DFT results

Si₃CGe₂ [Imm2] by PBEsol -> density of states within about 0.4 eV of the Fermi level 0.107 states/eV per atom